* amorphous LaAlO3, reaction La-O + NH3 → La-NH2 + H-O of one molecule with one La-O bond, at one 2.45 Å bond picked as typical, with the attacked La bonded to 6 O, and the leaving O to 1 Al and 3 La at angles of 99°, 112° and 121° to the bond, before the molecule comes: r²SCAN+rVV10 (remark: a learned potential made the glass) partial charge of the attacked lanthanum from Bader analysis 2.16 e, q_Bader(leaving O) -1.53 e
* a-La2Si2O7, reaction La-O + H2O → La-OH + H-O of one molecule with one La-O bond, at one 2.64 Å bond picked as typical, with the attacked La bonded to 8 O, and the leaving O to 1 Si and 3 La at angles of 94°, 98° and 113° to the bond, with the molecule beside it, before it reacts: r²SCAN+rVV10 (remark: a learned potential made the glass; other bonds change too) partial charge of the attacked lanthanum from Bader analysis 2.23 e, q_Bader(leaving O) -1.55 e, partial charge (Bader) on the molecule's O -1.35 e, q_Bader(transferred H) 0.64 e